crystal & symmetry & functional & static k value & experimental value \\
\hline
Ca4LuO(BO3)3 & Cm & r²SCAN & 10.3 & - \\
ScMoO$_{4}$ & Pbcn & r2SCAN+U and HSE06 & 34.6 & - \\
Cs$_{2}$PtC$_{2}$ & P$\bar{3}$m1 & r²SCAN & 13.5 & - \\
CsRb$_{2}$SiF$_{7}$ & P4/mbm & r²SCAN & 6.5 & - \\
K$_{3}$SbSe$_{4}$ (potassium tetraselenoantimonate) & R3c & r2SCAN and r2SCAN+rVV10 & 7.4 & - \\
CaMg$_{2}$CrN$_{4}$ & Pmn2$_{1}$ & r²SCAN & 11.6 & - \\
NaCrGe$_{2}$O$_{6}$ pyroxene & - & r2SCAN+U and HSE06 & 8.3 & - \\
LaMgAl$_{11}$O$_{19}$ (lanthanum magnesium hexaluminate) & P6$_{3}$mc & r²SCAN & 12.5 & LaMgAl11O19 (hexagonal, P63/mmc): static permittivity = 13.5 \\
MgTiNi$_{2}$Sb$_{2}$ & I$\bar{4}$2d & r²SCAN & 25.8 & - \\
BaCu2SnSe4 & Ama2 & r2SCAN and r2SCAN+rVV10 & 12.3 & - \\
YAgZrS$_{4}$ & Imma & r²SCAN & 21.3 & - \\
Gd$_{3}$Lu$_{5}$O$_{12}$ & P1 & r2SCAN and HSE06 & 13.1 & - \\
YP$_{5}$ (yttrium pentaphosphide) & P2$_{1}$/m & r²SCAN & 13.4 & - \\
BiNbO4 & C2/c & r²SCAN & 60.0 & BiNbO4 (Pnna): static permittivity = 41 (ceramic, sintered at 920 C with ZnO-B2O3 aid, microwave frequency) \\
CaTiSiO$_{5}$ (calcium titanium silicate) & C2/c & r²SCAN & 74.4 & CaTiSiO5 (P21/c): static permittivity = 45 (298 K, at 1 MHz) \\
SnSb$_{4}$O$_{12}$ & I4/mmm & r²SCAN & 11.9 & - \\
Ca$_{4}$HoO(BO$_{3}$)$_{3}$ & Cm & r²SCAN & 10.2 & - \\
Ca$_2$O$_6$RuSc & P2$_1$/c & r2SCAN and HSE06 & 25.2 & - \\
SrMn(SeO$_{3}$)$_{2}$ & P2$_{1}$/c & r2SCAN+U and HSE06 & 6.9 & - \\
WMoF$_{6}$ & R$\bar{3}$ & r2SCAN+U and HSE06 & 4.8 & - \\
Ag$_{2}$GeS$_{3}$ & Cmc2$_{1}$ & r²SCAN & 10.3 & - \\
Pr4O4(PO4)Cl & Pmn21 & r²SCAN & 17.3 & - \\
HoMoO4F & P21/c & r²SCAN & 9.9 & - \\
K$_{2}$TiS$_{3}$ & C2/c & r2SCAN and r2SCAN+rVV10 & 11.5 & - \\
Ba$_{2}$As$_{2}$TeO$_{9}$ & P$\bar{1}$ & r²SCAN & 12.1 & - \\
CaCr(CO$_{3}$)$_{2}$ & P$\bar{1}$ & r2SCAN+U and HSE06 & 12.3 & - \\
ZnIn$_{2}$S$_{4}$ (indium zinc sulfide) & R3m & r2SCAN and r2SCAN+rVV10 & 12.0 & - \\
ZnBe3Se4 & P-43m & r²SCAN & 8.1 & - \\
ZnAl2Te2Se2 & P1 & r2SCAN and r2SCAN+rVV10 & 9.1 & - \\
K2Ti(IO3)6 & R-3 & r²SCAN & 19.5 & - \\
In$_{3}$SeF$_{7}$ & P3m1 & r2SCAN and r2SCAN+rVV10 & 4.9 & - \\
β-yttrium(III) borohydride & - & r²SCAN & 5.0 & - \\